Computed values

Compound & Symmetry & System & Theory & Remark & Transition level above valence band (+1/-1) [eV] & Transition level below conduction band (+1/-1) [eV] \\
\hline
tetragonal MgHgZn$_{2}$Se$_{4}$ & #121 & lithium at the zinc position & HSE06 & further charges may be stable & 0.12 & 1.86 \\